* trigonal Nb2C [P-3m1, No. 164]: SevenNet-l3i5 (machine-learned potential) bulk elastic modulus 205 GPa